DFT results

Formula	Space group	System	Functional	Remark	Result
ordered RuCl1.5Br1.5	Pm	neutral Cl vacancy (V_Cl) (site 4 of 6), supercell size: 32 atoms	PBE+D3(BJ)	-	average outward relaxation of the first-neighbor shell around the defect 0.107 angstrom; maximum change in position of a host atom 0.170 angstrom
Ti4C3N	R-3m	-	GGA-PBE	doubtful: it includes the strain energy of another functional's geometry	E_f -1.15 eV/atom